Formula & Symmetry & System & Theory & Remark & Result & experiment \\
\hline
(001) BaGa$_{2}$Rh$_{2}$ surface & I4/mmm & - & r²SCAN & - & work function φ 1.69 eV & - \\
CdGe$_{2}$O$_{5}$ & P-1 & - & r²SCAN & - & lattice thermal conductivity κ$_{a}$ at room temperature from r2SCAN BTE calculations 3.95 W/m·K; r2SCAN lattice thermal conductivity κ$_{L}$ in the b direction at room temperature from the phonon Boltzmann equation 3.57 W/m·K; lattice thermal conductivity κ$_{L}$ in the c direction at room temperature from the phonon BTE with the r2SCAN functional 3.98 W/m·K; mean free path above which phonons carry half of the heat at room temperature (Boltzmann transport, r²SCAN) 17.4 nm; direction-averaged phonon thermal conductivity of the isotopically pure crystal at room temperature from the Boltzmann transport equation with r2SCAN 4.01 W/m·K; four-phonon scattering fraction for heat-carrying modes at room temperature from the Boltzmann transport equation with r2SCAN 12.1 % & - \\
(100) B$_{3}$N$_{6}$NaSr$_{4}$ surface & Im-3m & - & r²SCAN & may be polar & surface energy per unit area 1.49 J m⁻² & - \\
TbGa3(BO3)4 & R32 & - & r²SCAN & - & rigidity modulus 69 GPa; modulus of elasticity in tension 185 GPa & - \\
Al$_{2}$MgO$_{8}$Si$_{2}$ & P-1 & - & HSE & - & computed lowest direct bandgap 6.66 eV & - \\
P$_{3}$SeY$_{4}$ & I4/mmm & - & r²SCAN & - & formation energy per atom -1.98 eV/atom & - \\
CdCu$_{2}$S$_{3}$SeSi & Cm & - & HSE & - & computed band gap 2.11 eV & - \\
Pb$_{2}$Y & Cmcm & - & Ziman's formula (on r2SCAN's electron-phonon coupling, with PBEsol's spin-orbit correction) & - & r2SCAN phonon-limited temperature coefficient of resistivity α at room temperature with any correction for spin-orbit coupling 0.338 % per K & - \\
brownmillerite Ba$_{2}$In$_{2}$O$_{5}$ & - & - & r2SCAN with independent particles and HSE06's gap, where absorption reaches 1 per μm & 0.80 eV above the gap & photon energy at α = 1 × 10⁴ cm⁻¹ 2.99 eV & - \\
Sn4SbTe7 & P-3m1 & - & r2SCAN+rVV10, for the best-conducting or the mean polarisation & above a zero of ε1 at 1.00 eV that is too damped to count & lowest plasmon energy (best-conducting or mean polarization) 15.59 eV & - \\
(10-1) Ho$_{3}$S$_{6}$Tm$_{2}$ surface & C2/m & - & r²SCAN & - & surface energy per unit area 0.67 J m⁻² & - \\
PbPtSe & P2$_{1}$3 & - & vdW-DF3-opt2 & - & D$_{calc}$ 11.92 g/cm^3; energy relative to the most stable decomposition products 21 meV per atom & - \\
La$_{4}$O$_{4}$SSe$_{2}$ & Amm2 & - & r²SCAN & - & lattice thermal conductivity κ$_{a}$ at room temperature from r2SCAN BTE calculations 3.98 W/m·K; r2SCAN lattice thermal conductivity κ$_{L}$ in the b direction at room temperature from the phonon Boltzmann equation 5.61 W/m·K; lattice thermal conductivity κ$_{L}$ in the c direction at room temperature from the phonon BTE with the r2SCAN functional 2.16 W/m·K; mean free path above which phonons carry half of the heat at room temperature (Boltzmann transport, r²SCAN) 13.9 nm; direction-averaged phonon thermal conductivity of the isotopically pure crystal at room temperature from the Boltzmann transport equation with r2SCAN 3.94 W/m·K; four-phonon scattering fraction for heat-carrying modes at room temperature from the Boltzmann transport equation with r2SCAN 6.4 % & - \\
ordered Cd$_{0.25}$Zn$_{0.75}$Se & P-43m & temperature: 300 & Boltzmann equation in PET-MAD, on a structure that the potential relaxed and DFT didn't & - & direction-averaged lattice thermal conductivity at room temperature from the phonon BTE with a machine-learning interatomic potential 8.59 W/m·K; BTE-calculated κ$_{latt}$ in the direction of easiest heat flow at room temperature (ML interatomic potential) 8.59 W/m·K; phonon thermal conductivity κ$_{ph}$ in the direction where it is lowest, from the Boltzmann equation with an ML potential at room temperature 8.59 W/m·K; κ$_{ph}$ anisotropy ratio (max/min, 300 K, MLFF + BTE) 1.00; isotropic average of κ$_{l}$ at room temperature in the absence of isotopic disorder (MLFF-based Boltzmann transport calculation) 8.86 W/m·K; average phonon linewidth-to-frequency ratio at room temperature from the Boltzmann transport equation with a machine-learned interatomic potential 1.21 % & - \\
GaKSb$_{4}$ & Pnma & - & r²SCAN & - & compression modulus 24 GPa & - \\
La$_{2}$O$_{4}$Zn & P4$_{2}$/ncm & - & r²SCAN & - & compression modulus 133 GPa & - \\
GaInS$_{4}$Zn & I-4 & - & TASK & - & computed energy difference ΔE$_{g}$ between the smallest direct and fundamental band gaps in TASK 0.00 eV & - \\
Cd5TeS4 & I-4 & - & an independent-particle absorption spectrum (r2SCAN, shifted to HSE06's gap) & - & computed absorption onset relative to the band gap 0.04 eV; birefringence at a wavelength of 589 nm 0.014; index of refraction at 589 nm 2.67 & - \\
FeSi-type RuSi & P2$_{1}$3 & - & r²SCAN & - & formation energy per atom -0.66 eV/atom & RuSi (phase not stated): formation enthalpy -84.5 kJ/mol (298 K) \\
Na$_{6}$P$_{4}$W & P6$_{3}$mc & - & r²SCAN & - & formation energy per atom -0.55 eV/atom & - \\
Ba2AlV2F11 & P32 & temperature: 100 & Boltzmann equation in r2SCAN+U & - & mean fractional linewidth ⟨Γ/ω⟩ at T = 100 K from the r2SCAN+U phonon Boltzmann equation 1.55 %; relative contribution of phonon coherences to the lattice thermal conductivity at 100 K (BTE, r2SCAN+U) 17.57 % & - \\
Ge$_{2}$O$_{6}$V & P4$_{2}$/mnm & - & r2SCAN+U & - & D$_{calc}$ 5.69 g/cm^3; energy relative to the most stable decomposition products -5 meV per atom & - \\
Sn$_{2}$Zr & Fddd & - & r2SCAN+rVV10 & - & rigidity modulus 64 GPa; modulus of elasticity in tension 157 GPa & - \\
(20-1) P$_{4}$Pa$_{3}$Ru$_{7}$ surface & C2/m & - & r²SCAN & - & surface energy per unit area 1.82 J m⁻² & - \\
PtRhTe$_{3}$ & R-3m & - & r2SCAN+D4 & - & net magnetic moment μ 0.00 μB per atom & - \\
Ba4Nb2O9 & P321 & - & HSE & - & ε$_{inf}$ 3.62; lowest optical phonon frequency ω$_{opt}$(Γ) 53 1/cm; highest phonon frequency at Γ with the non-analytical term correction 811 1/cm & - \\
GaCu$_{2}$BS$_{4}$ & I$\bar{4}$, No. 82 & (102) face & r²SCAN & - & surface energy per unit area 0.54 J m⁻² & - \\
NaCl-type CeO & - & - & r²SCAN & - & compression modulus 123 GPa & - \\
BaLiSb & P6$_{3}$/mmc & temperature: 300, mass of: Li, mass: 28.0 & Boltzmann equation in r2SCAN+rVV10, with Li's mass set to 28 & - & relative coherence contribution to the lattice thermal conductivity at room temperature (BTE, r2SCAN, one element's mass changed) 2.16 %; four-phonon contribution to the total scattering rate of heat-carrying phonons at room temperature with one element's mass modified (BTE, r2SCAN) 11.6 %; κ-weighted median phonon MFP at room temperature with mass substitution on one element (Boltzmann transport, r2SCAN meta-GGA) 18.8 nm; lattice thermal conductivity along the a axis at room temperature from the Boltzmann transport equation in r2SCAN with the atomic mass of one element changed 2.79 W/m·K; b-axis lattice thermal conductivity at room temperature (BTE, r2SCAN) with the atomic mass of one element changed 2.79 W/m·K; lattice thermal conductivity along the c axis at room temperature (BTE, r2SCAN, one element's mass modified) 2.46 W/m·K & - \\
CNbTi$_{2}$ & C2/m & - & r²SCAN & - & compression modulus 158 GPa & - \\
Ag$_{5}$Cd$_{5}$La$_{2}$ & Pmmm & - & r²SCAN & - & clean-limit London penetration depth (r2SCAN, with any spin-orbit correction) 54 nm; ξ$_{clean}$ (r²SCAN, incl. spin-orbit coupling correction, if any) 978 nm; r2SCAN λ⟨ω²⟩ with spin-orbit correction where applied 42 meV²; r2SCAN logarithmically averaged phonon energy ħω_log, with the spin-orbit coupling correction if any 7.8 meV & - \\
A15 GaNb$_{3}$ & - & - & r²SCAN & - & rigidity modulus 42 GPa; modulus of elasticity in tension 116 GPa & - \\